Simulation summary

formula, space group, case, method, remark, result
La-doped wurtzite GaN with La on 41.7% of cation sites, -, "no applied stress, one SQS realization with cell contents Ga28La20N48", r2SCAN+rVV10, -, volume per cation site 29.98 Å³; c/a ratio 1.589; mean internal parameter u 0.3808
Cl solute at the CSL-matched Rh(111)‖Ti(0001) interface, -, "area per solute 1.00 nm², surface cell ratio 16:13, relative rotation 13.9°, residual Ti strain 1.6% / 1.6%", PBEsol, "the same calculation in r2SCAN missed its lab check; an idealized interface, with no sites tried inside the Ti; a lower, rearranged form isn't counted; the conductor would break within itself first", Rice-Wang change in the work of separation per solute atom (negative if embrittling) (solute on the Rh fracture surface) -3.97 eV
amorphous SiO2 with 4.1 OH/nm², -, "Ge2H6 adsorbed, 1.45 nm² periodic slab model", transition-state theory on rev-vdW-DF2//r2SCAN+rVV10, not checked against measurements; one patch of a glass that a learned potential made; the slab has a lower form, Arrhenius activation energy of molecular desorption (250 °C) 0.41 eV; log10 of the rate constant of molecular desorption in s⁻¹ (150 °C) 10.8; log10 of the rate constant of molecular desorption in s⁻¹ (250 °C) 11.7; log10 of the rate constant of molecular desorption in s⁻¹ (350 °C) 12.4; log10 of the rate constant of molecular desorption in s⁻¹ (450 °C) 12.8
Ga2O3, C2/m, "β-gallia-type structure, axes b < c < a, β = 104°, in tension along [101], other stresses relaxed", r²SCAN, -, "lowest phonon frequency (over a small supercell's wavevectors without the translations, negative if imaginary, at 10.9% tensile strain) 2.24 THz"
reaction SiCl2N(CH3)2* → SiClN(CH3)2* + Cl* on Si-terminated ZrSi2(021) (axes c < a < b), -, -, harmonic transition-state theory on rev-vdW-DF2, "this method missed its lab check on barriers; the barrier may be too low, as DFT didn't follow the whole path", "log10 of the forward rate constant in s⁻¹ (200 °C) 9.1; log10 of the forward rate constant in s⁻¹ (300 °C) 9.5; log10 of the forward rate constant in s⁻¹ (400 °C) 9.8; log10 of the backward rate constant in s⁻¹ (300 °C, per site at unit coverages) 5.3"
perovskite-type CaTiO3, -, "(001) film at +2% biaxial strain, space group Pmn21, pseudocubic axes a ≤ b", r2SCAN+rVV10, not checked against measurements, lattice constant a 3.885 Å; lattice constant b 3.885 Å; lattice constant c 3.760 Å; volume per formula unit 56.75 Å³; mean bond angle at the anions that join octahedra 154.2 degrees
hydroxylated m-HfO2(-111) with 2.3 terminal and 2.3 bridging OH groups per nm², -, "reaction O-H* + O-Hf(NMe2)3* → (O)2Hf(NMe2)2* + HNMe2 (later ligand exchange; following O-H* + Hf(NMe2)4 → O-Hf(NMe2)3* + HNMe2; the grafted Hf is bonded to two O of the surface), 1.31 nm² simulation cell", r2SCAN+rVV10, this method missed its lab check on barriers, "activation barrier 1.36 eV; reverse barrier (from the adsorbed products) 0.71 eV; overall barrier (largest rise from any state to a later one, desorption included) 1.82 eV"
the gas-phase reaction P(NEt2)3 + H2O → P(NEt2)2(OH) + HNEt2, -, -, r2SCAN-D4//PBE0-D3(BJ), not checked against measurements, reaction enthalpy at 298 K -30.9 kJ/mol
*SiH3 → *SiH2 + *H over Ir(111), -, -, rev-vdW-DF2, not checked against measurements, reaction energy (each species adsorbed separately) -1.07 eV
In2O3 (amorphous), -, "In atom (bonded to 5 O; 3.81 Å from the defect) at an O vacancy (charge +2; the missing O was bonded to 3 In; nearest metals In at 2.2 Å, In at 2.4 Å, In at 2.6 Å, In at 3.2 Å and In at 3.6 Å)", r²SCAN, "not checked against measurements; a learned potential made the glass; without the cell's charged background, about 0.2 eV higher per unit of positive charge; with the core hole its sign may differ", initial-state In 1s binding-energy shift (relative to its element's mean in the defect-free film) 0.03 eV; initial-state In 1s binding-energy shift (relative to the same atom without the defect) 0.03 eV
an O vacancy with added NH near the interface of amorphous Al2O3 on amorphous InGaZnO4, -, 6.4 Å into the amorphous InGaZnO4 from interface 1, TASK, one site in one model; a metastable level in HSE06; the glass itself may hold the carrier; the same calculation in HSE06 missed its lab check, transition level above valence band of amorphous InGaZnO4 (+1/0) 0.51 eV
sulfur at the coincidence-lattice interface of iridium (111) with the nitrogen-terminated (111) face of TiN, -, "one impurity atom per 1.02 nm², near-coincidence match of 16:13 surface cells, in-plane rotation 13.9°, misfit accommodated by straining TiN 0.8% and 0.8%", r²SCAN, "not checked against measurements; an idealized interface, with no sites tried inside the TiN", free-surface segregation energy from a substitutional site in bulk Ir (negative if bound) (solute on the Ir fracture surface) -4.97 eV
Mn_2 supported on single-layer h-BN, -, non-reacted adsorption configuration, PBEsol, the same calculation in r2SCAN+rVV10 missed its lab check, energy of the heaped or upright form less the flat-lying form -0.26 eV
LuCd2, P6/mmm, -, r²SCAN, not checked against measurements; the phonons aren't converged; the lattice has imaginary phonons at 295 K in one or more functionals, "product ρλ of resistivity and mean free path (constant mean free path, along a) 13.2 ×10⁻¹⁶ Ω m²; product ρλ of resistivity and mean free path (constant mean free path, along c) 7.57 ×10⁻¹⁶ Ω m²; product ρλ of resistivity and mean free path (constant mean free path, averaged over directions) 10.6 ×10⁻¹⁶ Ω m²"
interstitial Ba in a-SiN:H with 20 at.% H, -, "charge state +1, E_F at midgap, averaged over the lowest-energy site of each cell", PBEsol on r2SCAN geometries, not checked against measurements; the glass is a bond-switching model; charge or spin leaves the guest in some cells, solution energy (against bulk Ba) -1.26 eV; solution energy (against a free Ba atom) -3.37 eV
the gas-phase insertion SiH(CH3)3 + SiH2 → CH3SiH2SiH(CH3)CH3, -, -, PBE0-D3(BJ)//ωB97X-D3(BJ), the same calculation in ωB97M-V missed its lab check on activation energies, "activation enthalpy at 298 K (from separated reactants, singlet path) 15.7 kJ/mol"
otherwise H-covered Si(001)-2×1, -, "reaction Si2H6(g) → SiH3* + SiH3* (dissociative adsorption) at the two atoms of one dimer (bare Si and bare Si), 2.36 nm² cell", HSE06-D3(BJ)//r2SCAN+rVV10, r2SCAN+rVV10 missed its lab check on barriers, activation barrier (from the adsorbed state) 0.59 eV; transition-state energy (relative to the separated reactants) -0.05 eV; reverse barrier 2.84 eV; overall barrier (largest rise from any state to a later one) 0.59 eV
H-covered 4H-SiC(11-20), -, "reaction SiHCl(g) + H* → SiH2Cl* (insertion in a surface bond) at a surface Si atom, 1.07 nm² simulation cell", rev-vdW-DF2//r2SCAN+rVV10, not checked against measurements, activation barrier (from the adsorbed state) 0.38 eV; transition-state energy (relative to the separated reactants) -0.36 eV; reverse barrier 1.55 eV
unfunctionalized (10-10) face of ZnO in the wurtzite structure, -, "Cl atom (bonded to 2 Zn of the surface) of the adsorbed product of the step MoO2Cl* → MoO2* + Cl* (earlier: MoO2Cl2 dissociates at its bond to Cl), at a coverage of 0.75/nm²", PBEsol ΔSCF on r2SCAN+rVV10 geometries, not checked against measurements; the product may have lower forms, core-level Cl 2p3/2 binding-energy shift (relative to Cl bonded to Mo in gaseous MoO2Cl2) -2.82 eV
the aqueous cleavage of the Si-O bond of Si(OSiH3)3-OH (a cluster model of SiO2) by HF2⁻ with NH4⁺, -, "3 further explicit waters, etchant at 1 mol/L, its parts already together, associative path", ωB97M-V/SMD//B3LYP-D4, this method missed its lab check, electronic energy of the reactant complex relative to the separated reactants -43.5 kJ/mol; electronic energy of the first transition state relative to the separated reactants (Si-F forms) -22.5 kJ/mol; electronic energy of the first intermediate relative to the separated reactants (adduct) -44.8 kJ/mol; electronic energy of the second transition state relative to the separated reactants (H transfer) -33.6 kJ/mol; electronic energy of the second intermediate relative to the separated reactants (adduct) -48.4 kJ/mol; electronic energy of the third transition state relative to the separated reactants (Si-O breaks) -28.9 kJ/mol
InGaZnO4 (amorphous), -, "O atom (bonded to 2 In and 1 Ga; 2.74 Å from the defect) at interstitial H (charge +1; as a hydroxyl; nearest metals In at 2.5 Å, Ga at 2.5 Å, Zn at 2.5 Å, In at 2.5 Å and In at 3.0 Å)", HSE06 on r2SCAN geometries, "such values missed their lab check; a learned potential made the glass; the sign means little, as η is near 1", quadrupole coupling C_Q of ¹⁷O 3.94 MHz
Al3 Zr1, No. 139, "oxygen displaced off-center from the aluminum lattice site, Wyckoff position 4c (Al), D0_23 phase", r²SCAN, -, relaxation volume (200-site supercell) 0.6 Å³; distance from the defect atom to the nearest Al atom 1.81 Å; displacement of the O defect atom from the center of its site 1.42 Å; Bader charge of the O defect atom -1.71 e
the reaction NiCl* → Ni* + Cl* on Al/Ni-terminated NiAl(110) precovered with 6.4 CH per nm², -, 0.94 nm² cell, harmonic transition-state theory on optB88-vdW//rev-vdW-DF2, the same calculation in rev-vdW-DF2 missed its lab check on clean surfaces' barriers; the layer rearranges into a lower form than its reference; the surface itself rearranges; the layer has a lower arrangement that the search missed; counts from the reactant's rearranged layer, "log10 of the backward rate constant in s⁻¹ (300 °C, per site at unit coverages) 7.6"
Ta in place of one Co atom 2.1 Å below the Al/Co-terminated CoAl(110) surface, -, -, rev-vdW-DF2, "this method missed its lab check on pure metals; reference state: run without spin, though it may be magnetic", "segregation energy (from the like site 4.1 Å deep, negative if this site is favored) -1.50 eV"
the gas-phase ion-pair formation e⁻ + CoCl2(OH2) → CoCl(OH2)⁺ + Cl⁻ + e⁻, -, -, r2SCAN-D4//ωB97X-D3(BJ), not checked against measurements, thermochemical threshold energy at 0 K 7.81 eV
"m-Hf0.5Zr0.5O2 (011) slab in vacuum (P21/c, 8 cation layers)", -, "alternating Hf and Zr planes, 3 H2O adsorbed per 38 Å² cell on each surface", r2SCAN+rVV10, not checked against measurements, energy relative to the bulk monoclinic (P21/c) phase and free H2O at 0 K -55.0 meV per cation
"Si₂Ge≡Si• defect at the SiO2/Si0.5Ge0.5(001) interface, Si0.5Ge0.5 pseudomorphic to Si", -, "0.8 Å into the Si0.5Ge0.5 from interface 2, total charge 0, reaction: Si• + H2 → Si-H + H", r2SCAN + harmonic transition-state theory, "one path at one site in one model; the released atom ends up bonded, not free; only H's modes are counted; no tunnelling; the same calculation in HSE06 missed its lab check", "kinetic isotope effect on the forward rate, hydrogen over deuterium (at 125 °C) 4.3; kinetic isotope effect on the forward rate, hydrogen over deuterium (at 400 °C) 2.7"
Al1 N1, No. 186, "wurtzite, (0001)[1-100] shear at a fixed hydrostatic pressure of 8 GPa, other stress components relaxed, stress and strain relative to the hydrostatic state", r²SCAN, -, strain enthalpy (at 21% shear strain) 151.7 meV/atom; strain enthalpy (at 24.5% shear strain) 196.9 meV/atom; strain enthalpy (at 28% shear strain) 243.6 meV/atom; strain enthalpy (at 31.5% shear strain) 288.9 meV/atom
equilibrium in water between reactants [Ge(OH)5]⁻ + H2O2 and products [Ge(HO2)(OH)4]⁻ + H2O, -, "ligand, in any protonation state: peroxide", r2SCAN-D4/SMD//B3LYP-D4 with no outer waters, "not checked against measurements, and ωB97M-V/SMD's mean absolute error on binding constants is 8.1 log units", log10 of the equilibrium constant at 25 °C 2.4
aqueous-phase scission of the scandium–oxygen bond in Sc(OH)F(H2O)-OSc(OH)2(H2O) (a molecular model for Sc2O3) by the HF2⁻ ion, -, "3 additional explicit waters, etchant concentration 1 mol/L, via initial coordination of the entering group to the metal", PBE0-D3(BJ)/SMD//B3LYP-D4, "this method missed its lab check; includes the metal's uptake of water; the metal may hold too few waters; forms with a further bridge, which can be much lower, were left out", Gibbs energy of the product complex relative to the separated reactants (25 °C) -86.4 kJ/mol
"MFM capacitor at V = 0 (film: Pca21 ZrO2 (001), both electrodes: Pt (111))", -, "single-domain slab with 8 cation planes, fcc platinum strained to fit it, atomically abrupt interfaces, polarization measured from the cubic fluorite structure", PBEsol with a finer k-mesh on r2SCAN+rVV10 geometries, the same calculation in r2SCAN+rVV10 missed its lab check; the electrode is strained by up to 5.3%; an electrode reconstructed; includes any change in the interface's bonding, change in the electron barrier on polarization switching (pointing away from the electrode minus toward it) -0.08 eV
gas-phase reaction BiH2(OiPr) → BiH3 + Me2CO, -, -, ωB97M-V//PBE0-D3(BJ), not checked against measurements, reaction enthalpy at 298 K 38.7 kJ/mol; Gibbs energy of reaction at 298 K and 1 bar -8 kJ/mol; Gibbs energy of reaction at 500 K and 1 bar -40 kJ/mol; Gibbs energy of reaction at 700 K and 1 bar -71 kJ/mol